First-principles data

r2SCAN + T-matrix and Boltzmann transport run on 3C-SiC (space group F-43m), Sc on Si's site, charge -1, no free-carrier scattering, 1e20 defects/cm³ (remark: this method missed its lab check on dopants that give free carriers) finished: average phonon-defect relaxation rate 1/τ at 2 THz, mass mismatch only = 0.025 ns⁻¹, average phonon-defect relaxation rate 1/τ at 3 THz, mass mismatch only = 0.14 ns⁻¹, average phonon-defect relaxation rate 1/τ at 4 THz, mass mismatch only = 0.56 ns⁻¹, average phonon-defect relaxation rate 1/τ at 6 THz, mass mismatch only = 5.3 ns⁻¹, average phonon-defect relaxation rate 1/τ at 8 THz, mass mismatch only = 38 ns⁻¹, average phonon-defect relaxation rate 1/τ at 12 THz, mass mismatch only = 29 ns⁻¹
DFT-r2SCAN run on a-InGaZnO4 (cooling rate 270 K/ps), O atom (bonded to 2 In and 2 Zn; 3.23 Å from the defect) at an O vacancy (charge 0; the missing O was bonded to 1 In, 2 Ga and 1 Zn; nearest metals Ga at 1.5 Å, Zn at 1.7 Å, Ga at 2.4 Å, In at 2.5 Å and In at 3.5 Å) (remark: such values missed their lab check; a learned potential made the glass; the sign means little, as η is near 1) finished: C_Q(¹⁷O) = -2.28 MHz, quadrupole asymmetry parameter η = 0.90
optB88-vdW//rev-vdW-DF2 run on reaction Ta(N(CH3)2)4N* → Ta(N(CH3)2)3N* + N(CH3)2* on N-terminated ε-TaN(10-11) (remark: the same calculation in rev-vdW-DF2 missed its lab check; no saddle, as the path falls straight to the products; the top lies below the separated reactants or products) finished: E_max(proposed path) − E(adsorbed reactant) = -0.06 eV
ωB97M-V//r2SCAN+rVV10 run on amorphous Ta2O5 surface bearing 4.7 OH groups per nm², reaction O-H* + Ru(EtCp)2 → O-Ru(EtCp)* + EtCpH (Ru(EtCp)2 = bis(ethylcyclopentadienyl)ruthenium) at a full inhibitor layer of bis(dimethylamino)dimethylsilane (bound by SiMe2(NMe2)2 + H* → SiC4H12N* + C2H7N; 3.1 per nm²), lateral cell area: 1.27 nm² (remark: not checked against measurements; from a constrained structure, not a true saddle; one patch of a glass that a learned potential made; the slab has a lower form) finished: TS energy relative to separated reactants = 5.69 eV, transition-state energy relative to the adsorbed state = 6.44 eV, TS energy on the inhibited surface relative to that on the uninhibited surface, each at its best site = 5.45 eV